Simulation summary

Formula & Symmetry & Theory & Remark & Result \\
\hline
Cd₂CsH₃O₁₀S₂ & C2/m, No. 12 & SevenNet-0 (machine-learned potential) & doubtful: it relaxed to a cell whose proportions differ from the given one's by over 8% & isotropic shear modulus μ (Hill approximation) 9.77 GPa; Hill-averaged Young's modulus 24.24 GPa; ν (Hill average) 0.241; longitudinal acoustic velocity (polycrystalline average) 2.798 km s⁻¹; transverse sound velocity vt of the polycrystalline aggregate 1.635 km s⁻¹; elastic-constant Debye temperature TD 220.0 K \\
Co₃FeSc₂ & R3̄m, No. 166 & MACE-MPA-0 (machine-learned potential) & - & isotropic shear modulus μ (Hill approximation) 52.29 GPa; Hill-averaged Young's modulus 139.0 GPa; C11 207.5 GPa; C12 90.87 GPa; C13 100.2 GPa; C33 226.4 GPa \\
BeGeNa₂O₄ & I4̄, No. 82 & SevenNet-0 (machine-learned potential) & - & isotropic shear modulus μ (Hill approximation) 39.30 GPa; Hill-averaged Young's modulus 101.2 GPa; C11 162.4 GPa; C12 47.44 GPa; C13 64.70 GPa; C33 77.54 GPa \\
GaLaPt₂ & P6₃/mmc, No. 194 & SevenNet-0 (machine-learned potential) & - & isotropic shear modulus μ (Hill approximation) 24.61 GPa; Hill-averaged Young's modulus 67.80 GPa; C11 156.2 GPa; C12 107.2 GPa; C13 74.25 GPa; C33 85.82 GPa \\